Simulation summary

According to r²SCAN+rVV10, the band of the Hf-N stretch of N bonded to two C and Hf (mixed with the N-C stretch of CH2 bonded to C and N; the 2nd highest in wavenumber of 3 such; one mode per cell) at the reacting site after the step O-H* + Hf(NEtMe)4 → O-Hf(NEtMe)3* + HNEtMe on a-SiO2 (4.1 OH/nm²) (A_cell = 1.5 nm²) (remark: not checked against measurements; one small patch, and a learned potential made the glass; the product may have lower forms) has an IR band intensity per simulation cell (electric field along the surface normal) of 0.8 km/mol.